{"formula": "Hf3Sb2", "sg": "R-3m", "xc": "DFT-r2SCAN", "average volume per atom [A^3/atom]": 24.1}
{"formula": "SrCa2Zr3N6", "sg": "C2/m", "xc": "HSE03", "directionally averaged hole effective mass (harmonic mean) [m_e]": 0.408, "Hill shear modulus [GPa]": 126.5, "VRH-averaged elastic modulus E [GPa]": 304.8, "highest Γ-point phonon frequency of the simulation cell [1/cm]": 619.8, "ΔH_mix relative to CaZrN2 (R-3m) and SrZrN2 (R-3m) [meV per atom]": 13.83, "Poisson's ratio (Voigt–Reuss–Hill average)": 0.204}
{"formula": "Ga4As2BiP", "sg": "I-4", "xc": "vdW-DF2", "minimum optical phonon frequency ω_min at the Γ point (imaginary modes negative) [1/cm]": 55.03}
{"formula": "NbHfLaO6", "sg": "P-31c", "case": "-1% biaxial strain in the (0001) plane", "xc": "DFT-HSE06", "computed lowest direct band-gap energy E_dir [eV]": 5.447}
{"formula": "ZnBe2HgS2Se2", "sg": "Cmm2", "xc": "DFT-r2SCAN", "electron effective mass [m_e]": 0.19}
{"formula": "PbSnCa6NF", "sg": "F-43m", "xc": "DFT (LDA)", "average volume per atom [A^3/atom]": 22.0}
{"formula": "SnInCu", "sg": "P4/nmm", "xc": "PET-OMat-S (machine-learned potential)", "bulk modulus B [GPa]": 57}
{"formula": "Gd3Sc3TeO12", "sg": "R3", "xc": "DFT-HSE06", "average volume per atom [A^3/atom]": 12.7}